{"formula": "aqueous [Cd(C2O4)(OH)(H2O)2]⁻", "case": "distorted trigonal bipyramidal, singlet, ligand bound by 2 carboxyl O; ligand, in any protonation state: oxalate", "xc": "B3LYP-D4/C-PCM with no outer waters", "shortest Cd–O(carboxyl) bond length [Å]": 2.254, "longest Cd–O(carboxyl) bond length [Å]": 2.303, "r(Cd-OH) [Å]": 2.122, "minimum Cd–O(H2O) bond distance [Å]": 2.376, "longest Cd–O(aqua) distance [Å]": 2.424}